Computed values

* bare amorphous HfO2, tricarbonyl(trimethylenemethane)ruthenium adsorbed on a full inhibitor layer of aniline (bound by aniline → C6H6N* + H*; 1.7 per nm²), 1.19 nm² cell, gas at 10 Pa: transition-state theory on r²SCAN+rVV10 (remark: not checked against measurements; one patch of a glass that a learned potential made; with estimated vibrations) base-10 logarithm of the equilibrium fractional coverage of the intact adsorbate at 250 °C, without reactions -7.0